DFT (LDA) run on B2NP [R3m, no. 160] finished: cell parameter a = 2.876 Å, c lattice constant = 14.34 Å, ρ = 3.231 g/cc, ⟨dNN⟩ = 1.673 Å, shortest nearest-neighbor distance = 1.564 Å
DFT-PBEsol run on zinc iron telluride ZnFeTe2 [P-3m1, no. 164] finished: average DOS within approximately ±0.2 eV of the Fermi level = 0.337 states/eV per atom, average vF = 4.457 10⁵ m/s
DFT (LDA) run on zirconium tantalum iridium silicide ZrTaIr2Si2 [Pmn21, no. 31] finished: average DOS within approximately ±0.4 eV of the Fermi level = 0.475 states/eV per atom
DFT-PBEsol run on (1 0 0)-oriented MnP-type nickel germanide surface, 10.6-Å-thick slab finished: ⟨dNN⟩ = 2.343 Å, vertical distance between the film's topmost and bottommost nuclei = 9.819 Å, shortest nearest-neighbor distance = 2.305 Å
optB88-vdW run on W2Se3S [Cm, no. 8], sheet, 1 monolayer finished: hole eff. mass (directional harmonic avg.) = 0.464 m0
HSEsol run on BiSbSeTe2 [P21/m, no. 11], sheet, 2-layer-thick film finished: theoretical bandgap energy = 0.8 eV
DFT-r2SCAN run on (0 1 0)-oriented lanthanum tantalate surface [P2/c, no. 13], 17.0-Å-thick slab finished: theoretical bandgap energy = 4.4 eV
WC run on CuAlH4 [Cmmm], (100) surface, 8.8 Å film finished: E_vac − EF = 4.2 eV
DFT-r2SCAN run on Fe2Co intermetallic, (010) film, ~8 Å thick ({110} of the parent cubic lattice), outermost Fe replaced by Al finished: net magnetization = 1.4 μB/atom
PET-MAD-S 1.6 (machine-learned potential) run on lanthanum palladium germanide LaPd2Ge2 [I4/mmm, no. 139] finished: ΔEf = -0.9 eV/atom
PET-OMat-S (machine-learned potential) run on CaFCl [P63/mmc, no. 194], La substituting for Ca, 1 in every 8 substituted finished: ΔE_sub = 0.9 eV
DFT-PBEsol run on (11-20)-oriented silicon dicarbide surface [P-3m1, no. 164], 8.7-Å-thick slab finished: surface energy per unit area = 1.9 J/m^2